We ran rVV10 on TiO3 (Cmcm) and found that its energy of formation is -2.28 eV/atom. When Hf2Nb2VN5 (P3m1) is calculated with PET-OMAD-S (machine-learned potential), the bulk modulus is 280 GPa.